Substitutional nickel on the cobalt site ($\mathrm{Ni_{Co}}$) in V-Rh-Co compound V$_{6}$RhCo (Pm$\bar{3}$) (1 in 4) was studied in PET-OMat-S (machine-learned potential), where its ΔE$_{sub}$ equals 0.03 eV. Within HSE06+D3(BJ), a Cr substitutional on vanadium in S$_4$VW (P$\bar{3}$m1) (substituted fraction x = 1/6) is found to have a ΔE$_{sub}$ of 1.58 eV. Within r2SCAN, substitutional copper on the rhodium site ($\mathrm{Cu_{Rh}}$) (14-fold site) in Rh-Ni-Al compound Rh$_{3}$NiAl$_{4}$ (P4/mmm) (1 in 12) is found to have a ΔE$_{sub}$ of 1.88 eV. Within LDA, substitutional indium on the mercury site ($\mathrm{In_{Hg}}$) in AgHg$_{2}$BS$_{4}$ (Pmn2$_{1}$) (1 in 8) (remark: doubtful: it includes the strain energy of another functional's geometry) is found to have a ΔE$_{sub}$ of 0.38 eV.